{"formula": "TiLiAu", "sg": "I4mm", "case": "cell parameters taken from TiPdAu", "xc": "PBEsol", "density of states within about 0.2 eV of the Fermi level [states/eV per atom]": 0.753, "mean Fermi velocity [10⁵ m/s]": 2.255, "spin polarisation near the Fermi level [%]": 26.05, "largest spin moment on one atom [μB]": 0.434}
{"formula": "Al4NPAs2", "sg": "P-4m2", "xc": "N12-SX", "calculated smallest direct gap [eV]": 1.444, "median energy of the optical transitions [eV]": 5.719}